With r2SCAN meta-GGA, we obtain for SiGe [P-3m1] (+2.4% uniaxial strain along [0001]) a lattice parameter along the a axis of 3.896 Å, a c-axis lattice parameter of 6.615 Å, a density ρ of 3.847 g cm⁻³, an average nearest-neighbor distance of 2.407 Å, a min. Ge–1NN distance of 2.428 Å and a first-shell Ge bond distance (max.) of 2.453 Å.
With DFT (PBEsol), we obtain for rutile OsO2 a B_0 of 314 GPa.
Calculations on cubic LiPt3 [No. 221] with DFT (PBEsol) yield an elastic modulus C44 of 126.9 GPa, a Poisson's ratio (Hill) of 0.300, a longitudinal sound speed in the polycrystalline material of 4.434 km s⁻¹, an aggregate shear-wave velocity V_S of 2.369 km s⁻¹ and a Debye temperature (elastic) of 326.9 K.
With DFT (PBE), we obtain for tetragonal TaIr2Al [No. 123] a theoretical VBM–CBM gap of 0.00 eV.
With MACE-MPA-0 (machine-learned potential), we obtain for LiSnP [P4/nmm] a ΔH_f of -0.09 eV per atom.
Calculations on monoclinic ordered Zn0.75Cd0.25Se [No. 8] with DFT (PBEsol) yield an average distance between Cd and its 4 nearest neighbours of 2.596 Å and an average distance between Zn and its 4 nearest neighbours of 2.459 Å.
With rev-vdW-DF2, we obtain for cubic ZrN [No. 225] (keeping the TiN lattice) (remark: without LO-TO splitting) a highest optical phonon frequency at Γ of 729 cm⁻¹.
With DFT (PBE), we obtain for delafossite CuRhO2 an average electron effective mass of 0.52 mₑ.